{"formula": "a single Hf adatom on Cu(111)", "xc": "GGA-PBEsol", "remark": "the same calculation in r2SCAN+rVV10 missed its lab check on metal adatoms", "adsorption energy from the free atom (negative if bound) [eV]": -4.750}